DFT results

[r2SCAN+rVV10] Tl3Ho2BiTe6 (space group C2/m): electron effective mass m* = 0.23 m_0
[r2SCAN+U] triclinic ordered Sr2FeW0.2Mo0.8O6 (space group P-1): elastic constant C45 = -5.1 GPa, elastic constant C46 = -2.8 GPa, elastic constant C56 = -2.5 GPa
[DFT-r2SCAN] monoclinic Pd2Au4Bi3 (space group C2/m): DOS at E_F = 0.34 per eV per atom
[DFT-r2SCAN] orthorhombic YZrCu6 (space group Pmm2): formation energy = -0.13 eV atom⁻¹
[GW (G₀W₀@r2SCAN)] rhombohedral ScAl2CON (space group R-3m): calculated band-gap energy = 1.43 eV
[r2SCAN+rVV10] monoclinic C21H14N2O (space group P21): mean C Bader volume = 10.8 Å3, mean H Bader volume = 6.2 Å3, mean O Bader volume = 16.0 Å3, mean N Bader volume = 13.5 Å3
[r2SCAN+U] LiGaVO4 (space group C2/m): formation energy relative to the convex hull = 74 meV atom⁻¹, volumetric mass density = 4.49 g/cm3
[DFT-r2SCAN] monoclinic Sr3Ga2 (space group C2/c): elastic constant C44 = 15.7 GPa, elastic constant C55 = 25.6 GPa, elastic constant C66 = 15.1 GPa, elastic constant C15 = -16.7 GPa, elastic constant C25 = 14.3 GPa, elastic constant C35 = -0.5 GPa
[r2SCAN+rVV10] orthorhombic palladium tetrafluoride (PdF4) (space group Cmce): CIE L* = 50, colour parameter a* = -2, b* value = 2, CIELAB chroma = 3
[DFT-r2SCAN] tetragonal Rh2ZnIn5 (space group P42/m): elastic constant C16 = 3.6 GPa
[DFT-r2SCAN] rhombohedral Y6TeS12 (space group R-3): nearest-neighbour Te–S distance = 2.55 Å, nearest-neighbour Y–S distance = 2.67 Å
[DFT-r2SCAN] orthorhombic Sc4CSe2 (space group Cmmm): bulk modulus B_0 = 69 GPa